Simulation summary

r2SCAN molecular dynamics gives the recoil ejection of SiCl from the surface of H-terminated Si(100)-(2×1) (initially one H per dimer atom) with 6.8 H atoms per nm² replaced by Cl (kick along the outward normal to the group SiCl as a whole, which has 3 Si-Si bonds to the surface and whose Si lies 1.94 Å below the highest atom, 1.18 nm² cell at 0 K, one trajectory after a recoil of 9.526 eV) a F$_{restoring}$ on SiCl at t = 9.72 fs of 3.42 eV/Å, a F$_{restoring}$ on SiCl at t = 20.19 fs of 4.70 eV/Å, a F$_{restoring}$ on SiCl at t = 33.85 fs of 3.86 eV/Å, a F$_{restoring}$ on SiCl at t = 50.62 fs of 1.80 eV/Å, a F$_{restoring}$ on SiCl at t = 69.29 fs of 1.46 eV/Å and a F$_{restoring}$ on SiCl at t = 91.66 fs of 1.03 eV/Å.